Calculated properties

bare In0.5Ga0.5As(110), surface As atom (bonded to 2 Ga and In, and to Si of the adsorbate; 0.5 Å below the adsorbate-free surface's top heavy atom) beside reacted SiCl4 (split into Cl3Si (on As) and Cl (on Ga)), coverage 0.69 per nm² by r2SCAN on r2SCAN+rVV10 geometries (remark: the alloy is an ordered stand-in; other products may be lower) -> Bader charge of As (ground state) -0.79 e, Bader charge of As (with the core hole, counting its charge) -0.94 e
Ir in Fm$\bar{3}$m, (111) cleavage through a layer of substitutional As on Ir sites, Γ_As = 3.91 nm⁻² (1 per 4 primitive 2D cells), cell charge q = 0, cut between atomic planes spaced by 2.22 Å, post-cleavage state with As on the geometry-optimized surface by r2SCAN -> Bader charge of As 0.30 e, shortest As-Ir distance 2.459 Å, height of As above the outermost host atom 0.64 Å
zinc-blende GaAs in F-43m, Ga on As's site next to Te on As's site, charge -1, atom: As with 4 Ga at 2.43 to 2.48 Å, 4.0 Å from the defect by r2SCAN -> Bader charge of As (ground state) -0.67 e, change in the Bader charge of As (from the perfect crystal) 0.00 e